formula, case, method, remark, result
reduced-density amorphous InGaZnO4 (ρ = 4.75 g cm⁻³), "Zn atom (bonded to 4 O; 3.38 Å from the defect) at an O vacancy holding one H (charge -1; as H on metal; the missing O was bonded to 1 In, 2 Ga and 1 Zn; nearest metals Ga at 1.9 Å, Ga at 2.2 Å, In at 2.3 Å, Ga at 2.9 Å and Zn at 3.0 Å)", HSE06 on r²SCAN geometries, "such values missed their lab check; a learned potential made the glass; metals trap two of the electrons, and in HSE06 such forms are almost never as stable as charge +1", quadrupole coupling C_Q of ⁶⁷Zn 18.4 MHz
a-InZnO (In:Zn = 1:3), "Zn atom (bonded to 4 O at 1.96 to 2.03 Å) (the higher in coupling of 2 such), no defects, quench #4", HSE06 on r²SCAN geometries, such values missed their lab check; a learned potential made the glass, quadrupole coupling C_Q of ⁶⁷Zn 21.5 MHz
amorphous In-Ga-Zn oxide (In:Ga:Zn = 2:1:3), "Zn atom (bonded to 5 O; to 6 O without the defect; 2.48 Å from the defect) at interstitial H (charge +1; as a hydroxyl; nearest metals Zn at 2.5 Å, In at 2.7 Å, In at 2.7 Å, In at 2.7 Å and Zn at 2.9 Å)", HSE06 on r²SCAN geometries, such values missed their lab check; a learned potential made the glass; includes a lasting rearrangement of the glass, quadrupole coupling C_Q of ⁶⁷Zn 25.4 MHz
amorphous oxide with a metal composition of In:Ga:Zn = 2:1:1, "Zn atom (neighbours O at 1.96, 2.00, 2.07, 2.14 and 2.15 Å; nearest metal In at 2.96 Å; 2.23 Å from the defect) at an O vacancy (charge +2; the missing O was bonded to 2 In, 1 Ga and 1 Zn; nearest metals Zn at 2.2 Å, Ga at 2.4 Å, In at 2.4 Å, In at 2.6 Å and Zn at 3.5 Å)", HSE06 on r²SCAN geometries, such values missed their lab check; a learned potential made the glass, quadrupole coupling C_Q of ⁶⁷Zn 20.3 MHz; field-gradient asymmetry η 0.88
amorphous oxide with a metal composition of In:Ga:Zn = 1:3:6, "Zn atom (bonded to 3 O and 1 H; to 4 O without the defect; 1.85 Å from the defect) at an O vacancy holding two H (charge +2; as one H on metal and a hydroxyl; the missing O was bonded to 1 In, 1 Ga and 2 Zn; nearest metals Ga at 1.9 Å, Zn at 2.0 Å, Zn at 2.2 Å, In at 3.1 Å and Ga at 3.5 Å)", HSE06 on r²SCAN geometries, such values missed their lab check; a learned potential made the glass, quadrupole coupling C_Q of ⁶⁷Zn -28.0 MHz
amorphous oxide with a metal composition of In:Ga:Zn = 1:1:2, "Zn atom (bonded to 4 O; 3.71 Å from the defect) at interstitial H (charge +1; as a hydroxyl; nearest metals Zn at 2.4 Å, Zn at 2.6 Å, Zn at 2.9 Å, In at 2.9 Å and In at 3.4 Å)", HSE06 on r²SCAN geometries, such values missed their lab check; a learned potential made the glass, quadrupole coupling C_Q of ⁶⁷Zn 26.8 MHz
amorphous oxide with a metal composition of In:Ga:Zn = 3:1:2, "Zn atom (bonded to 4 O; to 5 O without the defect; 3.26 Å from the defect) at interstitial H (charge -1; as a hydroxyl; nearest metals In at 2.7 Å, In at 2.8 Å, In at 2.8 Å, Ga at 2.9 Å and Zn at 3.3 Å)", HSE06 on r²SCAN geometries, "such values missed their lab check; a learned potential made the glass; it may ionize in a larger cell; metals trap two of the electrons, and in HSE06 such forms are almost never as stable as charge +1", quadrupole coupling C_Q of ⁶⁷Zn 18.6 MHz
a-InZnO (In:Zn = 2:1), "Zn atom (bonded to 5 O; 3.93 Å from the defect) at interstitial H (charge -1; as H on metal; nearest metals In at 1.9 Å, In at 2.1 Å, In at 3.6 Å, In at 3.7 Å and In at 3.8 Å)", DFT (r2SCAN), "such values missed their lab check; a learned potential made the glass; usually not the lowest form at this charge; the sign means little, as η is near 1", quadrupole coupling C_Q of ⁶⁷Zn -10.4 MHz; field-gradient asymmetry η 0.96
amorphous In-Ga-Zn oxide (In:Ga:Zn = 1:1:4), "Zn atom (bonded to 4 O at 1.89 to 2.03 Å), defect-free, quenched sample 4", HSE06 on r²SCAN geometries, "such values missed their lab check; a learned potential made the glass; the sign means little, as η is near 1", quadrupole coupling C_Q of ⁶⁷Zn -22.4 MHz
amorphous In-Zn oxide (In:Zn = 1:2), "Zn atom (bonded to 4 O; 3.84 Å from the defect) at an O vacancy holding one H (charge +1; as H on metal; the missing O was bonded to 1 In and 2 Zn; nearest metals Zn at 1.9 Å, In at 2.0 Å, Zn at 2.0 Å, In at 3.2 Å and Zn at 3.3 Å)", DFT (r2SCAN), such values missed their lab check; a learned potential made the glass, quadrupole coupling C_Q of ⁶⁷Zn 20.6 MHz; field-gradient asymmetry η 0.70
amorphous Ga-Zn oxide (Ga:Zn = 1:1), "Zn atom (bonded to 3 O; to 4 O without the defect; 2.75 Å from the defect) at an O vacancy (charge 0; the missing O was bonded to 2 Ga and 2 Zn; nearest metals Ga at 1.4 Å, Ga at 1.6 Å, Zn at 2.3 Å, Zn at 2.8 Å and Zn at 2.9 Å)", HSE06 on r²SCAN geometries, such values missed their lab check; a learned potential made the glass, quadrupole coupling C_Q of ⁶⁷Zn 48.1 MHz
amorphous In-Ga-Zn oxide (In:Ga:Zn = 4:2:3), "Zn atom (bonded to 4 O at 1.90 to 2.04 Å), defect-free, quenched sample 5", HSE06 on r²SCAN geometries, such values missed their lab check; a learned potential made the glass, quadrupole coupling C_Q of ⁶⁷Zn 23.2 MHz
amorphous oxide with a metal composition of In:Ga:Zn = 1:2:1, "Zn atom (bonded to 5 O at 2.01 to 2.10 Å), no defects, quench #3", DFT (r2SCAN), such values missed their lab check; a learned potential made the glass, quadrupole coupling C_Q of ⁶⁷Zn 17.6 MHz; field-gradient asymmetry η 0.20
a-GaZnO (Ga:Zn = 1:2), "Zn atom (bonded to 4 O; 3.97 Å from the defect) (the higher in coupling of 2 such) at an O vacancy holding one H (charge -1; as H on metal; the missing O was bonded to 2 Ga and 1 Zn; nearest metals Ga at 1.6 Å, Ga at 1.7 Å, Zn at 2.1 Å, Zn at 2.6 Å and Zn at 3.5 Å)", DFT (r2SCAN), "such values missed their lab check; a learned potential made the glass; metals trap two of the electrons, and in HSE06 such forms are almost never as stable as charge +1", quadrupole coupling C_Q of ⁶⁷Zn 30.3 MHz; field-gradient asymmetry η 0.48
amorphous oxide with a metal composition of In:Ga:Zn = 4:1:1, "Zn atom (bonded to 4 O at 1.95 to 2.03 Å), no defects, quench #2", DFT (r2SCAN), such values missed their lab check; a learned potential made the glass, quadrupole coupling C_Q of ⁶⁷Zn -16.2 MHz; field-gradient asymmetry η 0.43
a-InZnO (In:Zn = 1:1), "Zn atom (bonded to 4 O at 1.87 to 2.05 Å), no defects, quench #1", LAK on r²SCAN geometries, such values missed their lab check; a learned potential made the glass, quadrupole coupling C_Q of ⁶⁷Zn -21.3 MHz